Simulation summary

compound	system	method	remark	minimum energy thermochemically required for the reaction at 0 K [eV]
gas-phase dissociative ionization e⁻ + GeMeCl3 → GeMeCl2⁺ + Cl + 2 e⁻	-	ωB97M-V//ωB97X-D3(BJ)	not checked against measurements	11.67
the gas-phase dissociative ionization e⁻ + CuO2 → CuO⁺ + O + 2 e⁻	-	ωB97M-V//ωB97X-D3(BJ)	not checked against measurements; the double hybrid and the other functionals disagree; a ground state's spin is unsure	11.81
gas-phase dissociative ionization e⁻ + SeEtCl → SeEt + Cl⁺ + 2 e⁻	-	ωB97M-V//ωB97X-D3(BJ)	not checked against measurements	15.66
gas-phase dissociative ionization e⁻ + MoO2(acac)2 → MoO(acac)2 + O⁺ + 2 e⁻	acac: acetylacetonato	B2GP-PLYP-D3(BJ)//ωB97X-D3(BJ)	not checked against measurements	19.38
gas-phase dissociative ionization e⁻ + YCl3(NCMe) → YCl3⁺ + MeCN + 2 e⁻	NCMe: acetonitrile	B2GP-PLYP-D3(BJ)//ωB97X-D3(BJ)	not checked against measurements	12.02
the gas-phase dissociative electron attachment e⁻ + ReO3F → ReO2F + O⁻	-	PBE0-D3(BJ)//ωB97X-D3(BJ)	not checked against measurements	4.56
gas-phase ion-pair dissociation e⁻ + TaHF3 → TaF3⁺ + H⁻ + e⁻	-	PBE0-D3(BJ)//ωB97X-D3(BJ)	not checked against measurements	10.14
gas-phase dissociative electron attachment e⁻ + GaMeF2 → GaF2⁻ + CH3	-	ωB97M-V//ωB97X-D3(BJ)	not checked against measurements	0.39
dissociative ionization of gas-phase SnO(OH) by electron impact to give Sn(OH)⁺ + O + 2e⁻	-	B2GP-PLYP-D3(BJ)//ωB97X-D3(BJ)	not checked against measurements	10.11
the gas-phase dissociative ionization e⁻ + Ge(vinyl)2 → Ge(vinyl)⁺ + C2H3 + 2 e⁻	-	CCSD(T)//ωB97X-D3(BJ)	not checked against measurements	10.11
the gas-phase dissociative ionization e⁻ + i-C4H10 → tBu + H⁺ + 2 e⁻	parent molecule: isobutane	B2GP-PLYP-D3(BJ)//ωB97X-D3(BJ)	this method's mean absolute error is over its lab check's limit	17.55
H⁺ fragment ion production via e⁻ + CuHF → CuF + H⁺ + 2e⁻ in the gas phase	-	r²SCAN-D4//ωB97X-D3(BJ)	not checked against measurements	15.73
gas-phase dissociative ionization e⁻ + Ta(NtBu)(NMe2)3 → Ta(NMe2)3⁺ + NtBu + 2 e⁻	-	r²SCAN-D4//ωB97X-D3(BJ)	not checked against measurements	10.83
the gas-phase ion-pair formation e⁻ + GeH4 → GeH3⁺ + H⁻ + e⁻	-	CCSD(T)//ωB97X-D3(BJ)	not checked against measurements	10.86
the gas-phase ion-pair formation e⁻ + GaHCl → GaH⁺ + Cl⁻ + e⁻	-	CCSD(T)//ωB97X-D3(BJ)	not checked against measurements	7.81
the gas-phase ion-pair formation e⁻ + LaCl2I → LaCl2⁺ + I⁻ + e⁻	-	B2GP-PLYP-D3(BJ)//ωB97X-D3(BJ)	not checked against measurements	6.96
the gas-phase dissociative electron attachment e⁻ + ReO2F2 → ReO2F⁻ + F	-	B2GP-PLYP-D3(BJ)//ωB97X-D3(BJ)	not checked against measurements	2.12
gas-phase DEA with rearrangement of the fragment anion (e⁻ + Al(OAc)3 → Al(OAc)2⁻ + OAc)	-	r²SCAN-D4//ωB97X-D3(BJ)	not checked against measurements	4.68
gas-phase ion-pair formation e⁻ + AlMe3(AsH3) → AlMe2(AsH3)⁺ + CH3⁻ + e⁻	-	B2GP-PLYP-D3(BJ)//ωB97X-D3(BJ)	not checked against measurements	8.77
gas-phase EI fragmentation pathway RuF(CO)4 + e⁻ → [RuF(CO)3]⁺ + CO + 2e⁻	-	ωB97M-V//ωB97X-D3(BJ)	not checked against measurements	8.90
gas-phase dissociative electron attachment e⁻ + TiMeCl2 → TiMeCl⁻ + Cl	-	ωB97M-V//ωB97X-D3(BJ)	not checked against measurements; a ground state's spin is unsure	3.75
electron-impact ion-pair formation from gas-phase Al(CF3)Cl yielding AlCl⁺ and CF3⁻	-	r²SCAN-D4//ωB97X-D3(BJ)	not checked against measurements	8.87
gas-phase ion-pair formation e⁻ + ZnEt(NMe2) → Zn(NMe2)⁻ + C2H5⁺ + e⁻	-	B2GP-PLYP-D3(BJ)//ωB97X-D3(BJ)	not checked against measurements	9.65
the gas-phase dissociative electron attachment e⁻ + CF3CHFCHF2 → CHF2CHCF3⁻ + F	parent molecule: 1,1,1,2,3,3-hexafluoropropane	r²SCAN-D4//ωB97X-D3(BJ)	not checked against measurements	2.23
gas-phase dissociative ionization e⁻ + TiCp(OH)2 → Ti(OH)2 + Cp⁺ + 2 e⁻	-	B2GP-PLYP-D3(BJ)//ωB97X-D3(BJ)	not checked against measurements	12.25
gas-phase dissociative ionization e⁻ + CH2FCH=CH2 → C2H3 + CH2F⁺ + 2 e⁻	parent molecule: 3-fluoropropene	PBE0-D3(BJ)//ωB97X-D3(BJ)	-	13.38
gas-phase dissociative electron attachment e⁻ + SiMe3(acac) → SiMe2(acac) + CH3⁻	acac: acetylacetonato	r²SCAN-D4//ωB97X-D3(BJ)	not checked against measurements	1.65
reaction HfCl3(NH2)(g) + e⁻ → HfCl3(g) + NH2⁺(g) + 2e⁻	-	PBE0-D3(BJ)//ωB97X-D3(BJ)	not checked against measurements	15.64
gas-phase dissociative ionization e⁻ + Sb(vinyl)Cl2 → Sb(vinyl)Cl + Cl⁺ + 2 e⁻	-	PBE0-D3(BJ)//ωB97X-D3(BJ)	not checked against measurements	16.30
gas-phase dissociative electron attachment e⁻ + (SiMe2OMe)2O → CH3Si(O)(CH3)OCH3 + SiMe2(OMe)⁻	parent molecule: 1,3-dimethoxytetramethyldisiloxane	r²SCAN-D4//ωB97X-D3(BJ)	not checked against measurements	4.94
gas-phase dissociative ionization e⁻ + BMe2(NHMe) → BMe(NHMe) + CH3⁺ + 2 e⁻	-	ωB97M-V//ωB97X-D3(BJ)	not checked against measurements	14.20
gas-phase dissociative ionization e⁻ + Nb(NtBu)F → NbF⁺ + NtBu + 2 e⁻	-	B2GP-PLYP-D3(BJ)//ωB97X-D3(BJ)	not checked against measurements; an electronic state is unsure	13.02